Simulation summary

Compound; System; Method; Remark; Common logarithm of the reaction probability per surface collision from the gas phase at 300 °C, layer blocking not included
the reaction Mo((CH3)3CN)2Cl2* → Mo(CH3C(CH2)(CH3)N)((CH3)3CN)Cl2* + H* on Mo(110) precovered with 9.1 NH per nm²; 1.75 nm² cell; harmonic transition-state theory on RPBE//rev-vdW-DF2; "the layer has a lower arrangement that the search missed; the layer rearranges into a higher form than its reference, and a lower one may exist; may be too fast, as any rise to the separated fragments isn't counted"; -23.7